When the CaBe2Ge2-type PrIr2Si2(100) surface is calculated with r2SCAN, the workfunction is 4.1 eV.

When the Ti3InN(130) surface (Cmcm, no. 63) is calculated with r2SCAN, the workfunction is 3.9 eV.

We ran r2SCAN on the Zr3TaC4(201) surface (Cmmm, no. 65) and found that its workfunction is 3.5 eV.

We ran r2SCAN on the TiRh2Pt5BeSi(100) surface (I4mm, no. 107) and found that its workfunction is 5.0 eV.

We ran PBEsol on the Ac2InGe2(301) surface (P4/mbm, no. 127) and found that its workfunction is 3.2 eV.

We ran r²SCAN+rVV10 on the Sr14Ge11N6(011) surface (Pmmn, no. 59) and found that its workfunction is 3.0 eV.

We ran r2SCAN on the (310) surface of MnAuSn (F-43m) and found that its workfunction is 4.4 eV.

We ran r2SCAN on the AuCd2Zn(311) surface (Fm-3m, no. 225) and found that its workfunction is 4.1 eV.

When the Ni2Pt(011) surface (Immm, no. 71) is calculated with r2SCAN, the workfunction is 4.7 eV.

We ran r2SCAN on the Ir4Si3As(100) surface (Cmc2_1, no. 36) and found that its workfunction is 5.1 eV.

We ran r²SCAN+rVV10 on the CdI2-type RhTe2(0001) surface and found that its workfunction is 5.2 eV.

When the Au2Bi3(11-22) surface (P6_3/mmc, no. 194) is calculated with r²SCAN+rVV10, the workfunction is 4.2 eV.